When scission of surface-bound Mo(C2H5)I3 into surface-bound MoI3 and C2H5 on Mo(110) is calculated with r2SCAN+rVV10//rev-vdW-DF2 (remark: the same calculation in rev-vdW-DF2 missed its lab check; the barrier may be too low, as DFT didn't follow the whole path), the activation energy (Ea) relative to the adsorbed reactant state is 0.32 eV. When the reaction COOH* → CO2* + H* on Ru(0001) precovered with 11.8 O per nm² (1.02 nm² cell) is calculated with RPBE//rev-vdW-DF2, the activation energy (Ea) relative to the adsorbed reactant state is 1.50 eV and the activation barrier for the back reaction starting from separately adsorbed products is 2.23 eV. We ran optB88-vdW//rev-vdW-DF2 on the reaction PFO* → PO* + F* on Rh(111) (remark: the same calculation in rev-vdW-DF2 missed its lab check) and found that its activation energy (Ea) relative to the adsorbed reactant state is 0.84 eV.